DFT results

- Bi2OS2 in P4/nmm, +2.25% shear strain between [001] and [100]: r2SCAN+D3(BJ) energy relative to the unstrained cell 0.502 meV/atom, shear stress 0.331 GPa